DFT results

[rev-vdW-DF2 with HSE06 band edges] low quartz (SiO2), interstitial Na atom, Δμ_i = 0 for all elements, relative to the elemental phases (remark: a lower state may be missing; not checked against measurements): ΔH_f (E_F = E_VBM + E_g/2) = -1.06 eV, stable charge state q at midgap E_F = 1 e